DFT results

2H-SiC [P63mc] | DFT-LDA | elastic Debye temperature: 1175 K; vs expt.: SiC (3C, F-43m): Debye temperature = 1200 K
Ti3SiO8 [P2/m], (001) plane strained biaxially by -2.4% | DFT (PBE) | hole mass (harmonic mean over directions): 3.634 m_e
Al3AsSb2 [P3m1], (11-20) plane strained biaxially by +1.5% | DFT (PBE) (remark: without LO-TO splitting) | highest zone-center phonon: 334 cm⁻¹
Ag2In2Sb [Cm] | PET-OMAD-S (machine-learned potential) | formation energy: 0.06 eV per atom
WS2 [Fd-3m], fixed SnS2 cell | DFT (r2SCAN) (remark: doubtful) | density of states within about 0.4 eV of the Fermi level: 1.097 states/eV per atom
LaBN2 [P-1], (010) plane strained biaxially by +1.5% | MACE-MPA-0 (machine-learned potential) | energy relative to the unstrained cell: 3.985 meV/atom | mean in-plane stress, positive in tension: 3.192 GPa
NbMoRuCo [Pmmm], (001) plane strained biaxially by -1.2% | DFT (PBEsol) | density of states within about 0.2 eV of the Fermi level: 1.054 states/eV per atom | mean Fermi velocity: 4.384 10⁵ m/s | mean in-plane stress, positive in tension: -3.200 GPa
Si4CGe3 [Amm2] | TPSS (remark: doubtful: it includes the strain energy of another functional's geometry) | formation energy: 0.24 eV per atom